Q: What does r²SCAN+rVV10 give for cadmium(II) oxide (Fm3̄m)?
A: The lattice constant a is 4.687 Å.
In the lab, it shows a = 4.7 Å.

Task: estimate the LAK result for copper aluminate (Fd3̄m).
Answer: spin moment of Cu 0.73 μB

Q: What does SCAN give for BST50 (Fm3̄m)?
A: The lattice constant a is 7.891 Å.

Task: estimate the PBEsol result for ZnSeO3 (Pbca).
Answer: energy of formation -1.13 eV/atom
As measured, ZnSeO3 (phase not stated) has a formation enthalpy of -155.9 kcal/mol (298 K).